Calculated properties

monoclinic HfO2 (P21/c), C on O's site next to interstitial H, on the O site with 3 Hf neighbours at a mean 2.08 Å, net spin 0 μB at charge +3 and 1 μB at charge +2, in a metastable form at charge +2; HSE06 hybrid DFT (remark: it has rearranged away from the named sites; one charge is never the lowest (negative U); such energies were too low in their lab check); vertical photoionization energy (electron release from charge +2) 2.33 eV
hexagonal GaN, N self-interstitial, N↑ − N↓ equivalent to 1 μB at q = 0 and 0 μB at q = -1; r2SCAN meta-GGA (remark: such energies were too low in their lab check); vertical photoionization energy (electron release from charge -1) 0.98 eV; vertical emission energy if radiative (hole capture at charge -1) 1.38 eV
sapphire (Al2O3), Hf-on-Al substitution, N↑ − N↓ equivalent to 0 μB at q = -1 and 1 μB at q = -2; r2SCAN meta-GGA (remark: one charge would lose its carrier to a band; such energies were too low in their lab check); vertical photoionization energy (electron release from charge -2) 1.48 eV; vertical emission energy if radiative (hole capture at charge -2) 5.67 eV
alpha-quartz SiO2 (P3221), S on O's site next to a vacancy of O, net spin 1 μB at charge -1 and 0 μB at charge -2, in a metastable form at charge -2; r2SCAN meta-GGA (remark: the same atoms are lower as another defect; one charge would lose its carrier to a band; such energies were too low in their lab check); vertical photoionization energy (electron release from charge -2) 1.64 eV; vertical emission energy if radiative (hole capture at charge -2) 4.97 eV
β-Ga2O3 (C2/m), Tc on Ga's site, on the Ga site with 4 O neighbours at a mean 1.84 Å, net spin 1 μB at charge +3 and 2 μB at charge +2, in a metastable form at charge +2; r2SCAN meta-GGA (remark: the host also self-traps holes; such energies were too low in their lab check); vertical photoionization energy (hole release from charge +3) 1.38 eV
diamond cubic Si, C interstitial paired with a H interstitial, N↑ − N↓ equivalent to 1 μB at q = 0 and 0 μB at q = -1; HSE06 hybrid DFT (remark: such energies were too low in their lab check); vertical photoionization energy (electron release from charge -1) 0.30 eV; vertical emission energy if radiative (hole capture at charge -1) 0.84 eV
beta-Si3N4, Zr-on-Si substitution, N↑ − N↓ equivalent to 1 μB at q = -1 and 0 μB at q = -2; DD-r2SCAN (remark: such values missed their lab check); vertical photoionization energy (electron release from charge -2) 2.73 eV; vertical emission energy if radiative (hole capture at charge -2) 4.22 eV
InGaZnO4 (P2/m), Al on Zn's site next to a vacancy of O, with its cations ordered, on the O site with 3 In + 1 Zn neighbours at a mean 2.12 Å, net spin 0 μB at charge +3 and 1 μB at charge +2; r2SCAN meta-GGA (remark: one charge is never the lowest (negative U); the pair isn't bound at some charges; such energies were too low in their lab check); vertical photoionization energy (electron release from charge +2) 1.18 eV; vertical emission energy if radiative (hole capture at charge +2) 0.61 eV
hexagonal La2O3 (P-3m1, #164), Mn-on-La substitution, N↑ − N↓ equivalent to 2 μB at q = +4 and 1 μB at q = +3; DD-r2SCAN (remark: the spin is unsure; may be a broken-symmetry spin state; the host also self-traps holes; such values missed their lab check); vertical photoionization energy (hole release from charge +4) 2.14 eV
4H-SiC (P63mc), interstitial B, net spin 0 μB at charge +3 and 1 μB at charge +2, in a metastable form at charge +2; HSE06 hybrid DFT (remark: such energies were too low in their lab check); vertical photoionization energy (electron release from charge +2) 2.62 eV; vertical emission energy if radiative (hole capture at charge +2) 0.52 eV
hafnon (HfSiO4), P-on-Si substitution, N↑ − N↓ equivalent to 1 μB at q = -2 and 0 μB at q = -3; HSE06 hybrid DFT (remark: one charge is never the lowest (negative U); it has rearranged away from the named sites; such energies were too low in their lab check); vertical photoionization energy (electron release from charge -3) 3.59 eV; vertical emission energy if radiative (hole capture at charge -3) 3.65 eV
bixbyite In2O3 (Ia-3, #206), Fe-on-In substitution, In site, CN = 6 (O), d_avg = 2.18 Å, M = 3 μB (q = +2), 4 μB (q = +1), metastable at q = +1; HSE06 hybrid DFT (remark: a lower electronic state was found; the host also self-traps holes; such energies were too low in their lab check); vertical photoionization energy (hole release from charge +2) 1.48 eV
baddeleyite (ZrO2), Si-on-Zr substitution, spin-polarized, total moment 0 μB at charge state 0 and 1 μB at charge state -1, not the lowest-energy structure but a metastable one at charge state -1; DD-r2SCAN (remark: such values missed their lab check); vertical photoionization energy (electron release from charge -1) 1.37 eV